Simulation summary

Compound  Case  Method  Remark  Result
cubic GaAs  Nb substituting for Ga (Nb_Ga), total magnetic moment 1 μB for q = +1 and 2 μB for q = 0  DD-r2SCAN + one-dimensional multiphonon theory with HSE06 coupling  other routes probably dominate; such values missed their lab check badly, and real capture can be far faster  direct multiphonon hole capture cross-section at 300 K, charge state 0 2.4e-18 cm²
gas-phase abstraction TS connecting the reactants Si(CH3)4 + NH2 to the products Si(CH2)(CH3)3 + NH3  via the spin-doublet route  ωB97X-D3(BJ)  -  imag. freq. (abs. value) 1783 cm-1; Hirshfeld partial charge summed over the first reactant's atoms 0.05 e; integrated spin density on the atoms of reactant 1 0.47